Simulation summary

We ran DFT (PBE) on As substituting for Se in 2H-WSe2 (P63/mmc) (under -0.5% of biaxial strain in the (0001) plane, 1 in 16) (remark: doubtful) and found that its net spin magnetisation per cell is 0.205 μB and its highest spin moment of any atom is 0.043 μB. We ran DFT (PBE) on nitrogen substituting for oxygen (N_O) (site 2 of 2) in rhombohedral Mg₂TiGeO₆ (R3, #146) (substitution level 1/24) and found that its net spin magnetisation per cell is 1 μB and its highest spin moment of any atom is 0.554 μB. When a neutral Sn vacancy in TiSnO4 (Pmn21) (24-atom cell) is calculated with LDA+U, the net spin magnetisation per cell is 3.938 μB and the highest spin moment of any atom is 0.672 μB. When lead substituting for aluminum (Pb_Al) in rhombohedral BiAlO₃ (R3c, #161) (substitution level 1/8) is calculated with DFT (PBE), the net spin magnetisation per cell is 1 μB and the highest spin moment of any atom is 0.238 μB. We ran PBEsol+U on a neutral missing titanium atom (v_Ti) (site 2 of 2) in orthorhombic HfTi₂GeO₈ (Cmm2, #35) (24-atom supercell) (remark: doubtful: the moment doesn't fit the electron count, so bands are partly filled on this k-mesh) and found that its net spin magnetisation per cell is 3.581 μB and its highest spin moment of any atom is 0.752 μB. We ran RPBE on fluorine substituting for oxygen (F_O) (3-fold site) in orthorhombic TiO₂ (Pnma, #62) (6.25% F doping) (remark: doubtful) and found that its net spin magnetisation per cell is 0.143 μB and its highest spin moment of any atom is 0.033 μB. When a neutral Sb vacancy in CdSbS2Br (C2/m) (30-atom cell) is calculated with DFT (PBEsol) (remark: doubtful: the moment doesn't fit the electron count, so bands are partly filled on this k-mesh), the net spin magnetisation per cell is 0.840 μB and the highest spin moment of any atom is 0.057 μB. We ran DFT-LDA on nitrogen substituting for oxygen (N_O) (site 2 of 4) in orthorhombic ordered Mg₀.₈₇₅Zn₀.₁₂₅O (Cmmm, #65) (substitution level 1/16) and found that its net spin magnetisation per cell is 0.932 μB and its highest spin moment of any atom is 0.277 μB. We ran DFT (PBEsol) on tantalum substituting for titanium (Ta_Ti) (site 1 of 3) in trigonal TiSiC₂ (P3m1, #156) (substitution level 1/9) and found that its net spin magnetisation per cell is 1 μB and its highest spin moment of any atom is 0.114 μB. When Ga substituting for Ge (site 1 of 3) in Ge3SiO8 (Pmmm) (1 in 9) is calculated with mBJ (remark: doubtful: the moment doesn't fit the electron count, so bands are partly filled on this k-mesh), the net spin magnetisation per cell is 0.889 μB and the highest spin moment of any atom is 0.058 μB. When neutral fluorine at an interstitial site (Fᵢ) in rhombohedral Sc₃AlO₆ (R3, #146) (40-atom supercell) is calculated with DFT (PBEsol), the net spin magnetisation per cell is 1 μB and the highest spin moment of any atom is 0.138 μB. We ran DFT (PBEsol) on a Zn-on-B substitution in w-boron nitride (P6_3mc, No. 186) (1 in 18) (remark: doubtful) and found that its net spin magnetisation per cell is 0.380 μB and its highest spin moment of any atom is 0.044 μB.